First-principles data

| crystal | system | method | remark | ICOHP before modification, averaged over the intact back bonds to the Ge and Si neighbors of surface Si that goes on to bind 2 added O [eV] | modified-surface average ICOHP of uncleaved back bonds to germanium and silicon, for surface silicon bound to 2 of the introduced oxygen atoms [eV] |
|---|---|---|---|---|---|
| O-modified Cl:Si0.5Ge0.5(100)-(2×1) (13.1 O adsorbed per nm², initially one Cl per dimer atom) | 1.23 nm² surface cell | r2SCAN+rVV10 | a rebuilt layer, which a real surface needn't reach; from a provisional projection; one random arrangement of the alloy | -5.45 | -5.46 |